First-principles data

amorphous gallium zinc oxide with an atomic Ga:Zn ratio of 1:1, Zn atom (bonded to 4 O at 1.93 to 2.06 Å), defect-free, melt-quenched sample 6; LAK on r²SCAN geometries (remark: such values missed their lab check; a learned potential made the glass); ⁶⁷Zn quadrupolar coupling constant C_Q -17.9 MHz
amorphous In-Ga-Zn oxide (In:Ga:Zn = 1:3:2), Zn atom (bonded to 5 O; 3.61 Å from the defect) at interstitial H (charge -1; as a hydroxyl; nearest metals Zn at 2.3 Å, Zn at 2.4 Å, Ga at 2.6 Å, In at 2.6 Å and In at 3.0 Å); LAK on r²SCAN geometries (remark: such values missed their lab check; a learned potential made the glass; metals trap two of the electrons, and in HSE06 such forms are almost never as stable as charge +1; the sign means little, as η is near 1); ⁶⁷Zn quadrupolar coupling constant C_Q 11.0 MHz
low-density amorphous structure of InGaZnO<sub>4</sub> at 4.75 grams per cubic centimetre, Zn atom (bonded to 4 O; 2.47 Å from the defect) at an O vacancy (charge +2; the missing O was bonded to 1 In and 3 Zn; nearest metals Zn at 2.0 Å, Zn at 2.5 Å, In at 2.5 Å, Zn at 2.9 Å and Zn at 3.2 Å); HSE06 on r²SCAN geometries (remark: such values missed their lab check; a learned potential made the glass); ⁶⁷Zn quadrupolar coupling constant C_Q -42.6 MHz
amorphous In-Zn oxide (In:Zn = 1:5), Zn atom (bonded to 4 O at 1.92 to 2.01 Å), defect-free, quenched sample 3; LAK on r²SCAN geometries (remark: such values missed their lab check; a learned potential made the glass; the sign means little, as η is near 1); ⁶⁷Zn quadrupolar coupling constant C_Q 14.9 MHz
amorphous gallium zinc oxide with an atomic Ga:Zn ratio of 1:5, Zn atom (bonded to 4 O; 2.53 Å from the defect) at an O vacancy (charge +2; the missing O was bonded to 4 Zn; nearest metals Zn at 2.1 Å, Zn at 2.4 Å, Zn at 2.5 Å, Zn at 2.5 Å and Zn at 3.0 Å); HSE06 on r²SCAN geometries (remark: such values missed their lab check; a learned potential made the glass); ⁶⁷Zn quadrupolar coupling constant C_Q -31.1 MHz
amorphous In-Ga-Zn oxide (In:Ga:Zn = 1:2:1), Zn atom (bonded to 4 O; 3.41 Å from the defect) at an O vacancy holding two H (charge 0; as two H on metals; the missing O was bonded to 2 In, 1 Ga and 1 Zn; nearest metals Zn at 2.1 Å, In at 2.2 Å, Ga at 2.3 Å, In at 2.4 Å and In at 3.3 Å); r2SCAN (remark: such values missed their lab check; a learned potential made the glass); ⁶⁷Zn quadrupolar coupling constant C_Q 15.5 MHz; asymmetry parameter η of the electric field gradient tensor 0.77
amorphous In-Ga-Zn-O (In:Ga:Zn = 1:1:2), Zn atom (with a share of the trapped electrons; neighbours O at 1.93, 1.95 and 1.98 Å; nearest metal Ga at 2.47 Å; 1.49 Å from the defect) at an O vacancy (charge 0; the missing O was bonded to 2 Ga and 1 Zn; nearest metals Zn at 1.5 Å, Ga at 1.8 Å, Ga at 2.1 Å, Zn at 3.1 Å and Zn at 3.3 Å); r2SCAN (remark: such values missed their lab check; a learned potential made the glass; includes a lasting rearrangement of the glass; the sign means little, as η is near 1); ⁶⁷Zn quadrupolar coupling constant C_Q 16.4 MHz; asymmetry parameter η of the electric field gradient tensor 0.91
amorphous In-Ga-Zn-O (In:Ga:Zn = 1:1:4), Zn atom (bonded to 4 O; 3.61 Å from the defect) at interstitial H (charge -1; as a hydroxyl; nearest metals Zn at 2.4 Å, Ga at 2.6 Å, Zn at 2.6 Å, Ga at 2.7 Å and Zn at 2.8 Å); r2SCAN (remark: such values missed their lab check; a learned potential made the glass; the structure isn't a minimum in HSE06; it may ionize in a larger cell; metals trap two of the electrons, and in HSE06 such forms are almost never as stable as charge +1; includes a lasting rearrangement of the glass); ⁶⁷Zn quadrupolar coupling constant C_Q 39.7 MHz; asymmetry parameter η of the electric field gradient tensor 0.19
amorphous In-Ga-Zn-O (In:Ga:Zn = 1:3:6), Zn atom (bonded to 4 O; to 5 O without the defect; 3.51 Å from the defect) at an O vacancy with one H 4.2 Å away (charge -1; as H on metal; the missing O was bonded to 1 Ga and 3 Zn; the metals nearest to the vacant site are Zn at 1.4 Å, Zn at 1.4 Å, Zn at 1.6 Å, Zn at 3.4 Å and Zn at 3.4 Å); LAK on r²SCAN geometries (remark: such values missed their lab check; a learned potential made the glass; metals trap two of the electrons, and in HSE06 such forms are almost never as stable as charge +1); ⁶⁷Zn quadrupolar coupling constant C_Q -26.8 MHz
amorphous In-Zn oxide (In:Zn = 1:2), Zn atom (bonded to 4 O; 2.73 Å from the defect) at an O vacancy holding two H (charge +2; as one H on metal and a hydroxyl; the missing O was bonded to 1 In and 3 Zn; nearest metals Zn at 1.7 Å, In at 1.9 Å, Zn at 2.2 Å, Zn at 2.7 Å and In at 3.3 Å); HSE06 on r²SCAN geometries (remark: such values missed their lab check; a learned potential made the glass; the sign means little, as η is near 1); ⁶⁷Zn quadrupolar coupling constant C_Q 11.3 MHz
amorphous gallium zinc oxide with an atomic Ga:Zn ratio of 1:2, Zn atom (bonded to 4 O; 3.33 Å from the defect) at an O vacancy holding one H (charge +1; as H on metal; the missing O was bonded to 4 Zn; nearest metals Zn at 1.7 Å, Zn at 1.9 Å, Zn at 2.1 Å, Zn at 2.4 Å and Zn at 3.4 Å); LAK on r²SCAN geometries (remark: such values missed their lab check; a learned potential made the glass; the sign means little, as η is near 1); ⁶⁷Zn quadrupolar coupling constant C_Q 15.9 MHz
amorphous In-Ga-Zn-O (In:Ga:Zn = 1:4:1), Zn atom (bonded to 4 O at 1.90 to 2.06 Å), defect-free, melt-quenched sample 4; LAK on r²SCAN geometries (remark: such values missed their lab check; a learned potential made the glass); ⁶⁷Zn quadrupolar coupling constant C_Q 22.0 MHz
amorphous In-Ga-Zn-O (In:Ga:Zn = 2:1:2), Zn atom (bonded to 5 O; 2.84 Å from the defect) at an O vacancy (charge 0; the missing O was bonded to 2 Ga and 1 Zn; nearest metals Ga at 1.3 Å, Zn at 1.9 Å, Ga at 2.7 Å, Zn at 2.8 Å and In at 3.4 Å); r2SCAN (remark: such values missed their lab check; a learned potential made the glass; includes a lasting rearrangement of the glass); ⁶⁷Zn quadrupolar coupling constant C_Q 23.3 MHz; asymmetry parameter η of the electric field gradient tensor 0.67
amorphous In-Ga-Zn-O (In:Ga:Zn = 5:1:6), Zn atom (bonded to 5 O; 3.48 Å from the defect) at an O vacancy (charge +2; the missing O was bonded to 2 In and 2 Zn; nearest metals Zn at 2.1 Å, In at 2.2 Å, In at 2.3 Å, Zn at 2.4 Å and Zn at 3.2 Å); LAK on r²SCAN geometries (remark: such values missed their lab check; a learned potential made the glass); ⁶⁷Zn quadrupolar coupling constant C_Q 11.4 MHz
amorphous In-Zn oxide (In:Zn = 2:1), Zn atom (bonded to 4 O; 2.37 Å from the defect) at interstitial H (charge -1; as a hydroxyl; nearest metals Zn at 2.4 Å, Zn at 2.5 Å, In at 2.7 Å, In at 2.8 Å and In at 3.0 Å); r2SCAN (remark: such values missed their lab check; a learned potential made the glass; metals trap two of the electrons, and in HSE06 such forms are almost never as stable as charge +1; includes a lasting rearrangement of the glass); ⁶⁷Zn quadrupolar coupling constant C_Q 21.1 MHz; asymmetry parameter η of the electric field gradient tensor 0.49
amorphous indium zinc oxide with an atomic In:Zn ratio of 5:1, Zn atom (bonded to 4 O at 1.90 to 2.07 Å), defect-free, melt-quenched sample 3; LAK on r²SCAN geometries (remark: such values missed their lab check; a learned potential made the glass; the sign means little, as η is near 1); ⁶⁷Zn quadrupolar coupling constant C_Q -18.6 MHz
amorphous In-Ga-Zn-O (In:Ga:Zn = 2:1:3), Zn atom (bonded to 5 O at 1.95 to 2.31 Å), defect-free, melt-quenched sample 6; LAK on r²SCAN geometries (remark: such values missed their lab check; a learned potential made the glass); ⁶⁷Zn quadrupolar coupling constant C_Q 26.1 MHz
amorphous In-Ga-Zn oxide (In:Ga:Zn = 4:2:3), Zn atom (bonded to 4 O; 2.72 Å from the defect) at an O vacancy (charge +2; the missing O was bonded to 1 In, 1 Ga and 1 Zn; nearest metals In at 2.3 Å, Zn at 2.7 Å, Zn at 2.7 Å, Ga at 3.2 Å and Ga at 3.4 Å); LAK on r²SCAN geometries (remark: such values missed their lab check; a learned potential made the glass; includes a lasting rearrangement of the glass); ⁶⁷Zn quadrupolar coupling constant C_Q -38.2 MHz
amorphous indium zinc oxide with an atomic In:Zn ratio of 1:3, Zn atom (bonded to 4 O; 3.89 Å from the defect) at interstitial H (charge -1; as a hydroxyl; nearest metals Zn at 2.4 Å, Zn at 2.4 Å, Zn at 2.7 Å, Zn at 2.8 Å and Zn at 2.9 Å); LAK on r²SCAN geometries (remark: such values missed their lab check; a learned potential made the glass; it may ionize in a larger cell; metals trap two of the electrons, and in HSE06 such forms are almost never as stable as charge +1; includes a lasting rearrangement of the glass); ⁶⁷Zn quadrupolar coupling constant C_Q 23.4 MHz
amorphous indium zinc oxide with an atomic In:Zn ratio of 1:1, Zn atom (bonded to 3 O and 1 H; to 4 O without the defect; 1.71 Å from the defect) at interstitial H (charge -1; as H on metal; nearest metals Zn at 1.7 Å, Zn at 1.7 Å, Zn at 2.1 Å, In at 3.4 Å and Zn at 3.5 Å); r2SCAN (remark: such values missed their lab check; a learned potential made the glass; usually not the lowest form at this charge; includes a lasting rearrangement of the glass); ⁶⁷Zn quadrupolar coupling constant C_Q -24.4 MHz; asymmetry parameter η of the electric field gradient tensor 0.72
amorphous In-Ga-Zn-O (In:Ga:Zn = 2:3:1), Zn atom (bonded to 4 O; 3.20 Å from the defect) at interstitial H (charge +1; as a hydroxyl; nearest metals Ga at 2.6 Å, In at 2.7 Å, In at 2.7 Å, Zn at 3.2 Å and Ga at 3.2 Å); LAK on r²SCAN geometries (remark: such values missed their lab check; a learned potential made the glass; includes a lasting rearrangement of the glass; the sign means little, as η is near 1); ⁶⁷Zn quadrupolar coupling constant C_Q 29.1 MHz
amorphous gallium zinc oxide with an atomic Ga:Zn ratio of 5:1, Zn atom (bonded to 4 O at 1.91 to 2.05 Å), defect-free, melt-quenched sample 6; LAK on r²SCAN geometries (remark: such values missed their lab check; a learned potential made the glass); ⁶⁷Zn quadrupolar coupling constant C_Q 20.7 MHz
amorphous In-Ga-Zn oxide (In:Ga:Zn = 3:1:2), Zn atom (bonded to 5 O; 2.60 Å from the defect) at interstitial H (charge -1; as a hydroxyl; nearest metals In at 2.5 Å, In at 2.6 Å, Zn at 2.6 Å, Zn at 2.7 Å and Zn at 2.7 Å); r2SCAN (remark: such values missed their lab check; a learned potential made the glass; metals trap two of the electrons, and in HSE06 such forms are almost never as stable as charge +1; includes a lasting rearrangement of the glass); ⁶⁷Zn quadrupolar coupling constant C_Q -12.2 MHz; asymmetry parameter η of the electric field gradient tensor 0.38
amorphous gallium zinc oxide with an atomic Ga:Zn ratio of 2:1, Zn atom (bonded to 5 O; to 6 O without the defect; 3.42 Å from the defect) at an O vacancy (charge 0; the missing O was bonded to 3 Ga; nearest metals Ga at 1.5 Å, Ga at 1.9 Å, Ga at 2.2 Å, Ga at 3.1 Å and Zn at 3.4 Å); r2SCAN (remark: such values missed their lab check; a learned potential made the glass; includes a lasting rearrangement of the glass); ⁶⁷Zn quadrupolar coupling constant C_Q 17.3 MHz; asymmetry parameter η of the electric field gradient tensor 0.30
amorphous In-Ga-Zn oxide (In:Ga:Zn = 3:2:1), Zn atom (bonded to 5 O at 1.98 to 2.29 Å), defect-free, quenched sample 5; LAK on r²SCAN geometries (remark: such values missed their lab check; a learned potential made the glass); ⁶⁷Zn quadrupolar coupling constant C_Q -12.4 MHz